{"compound": "amorphous In-Ga-Zn-O (In:Ga:Zn = 3:1:1)", "system": "O atom (bonded to 4 In at 2.09 to 2.31 Å), defect-free quenched configuration #7", "method": "r2SCAN meta-GGA", "remark": "such values missed their lab check; a learned potential made the glass", "¹⁷O quadrupolar coupling constant C_Q [MHz]": -1.83, "quadrupole asymmetry parameter η": 0.36}
{"compound": "amorphous In-Ga-Zn-O (In:Ga:Zn = 2:1:3)", "system": "O atom (bonded to 3 In at 2.05 to 2.14 Å), defect-free quenched configuration #7", "method": "r2SCAN meta-GGA", "remark": "such values missed their lab check; a learned potential made the glass", "¹⁷O quadrupolar coupling constant C_Q [MHz]": 3.49, "quadrupole asymmetry parameter η": 0.57}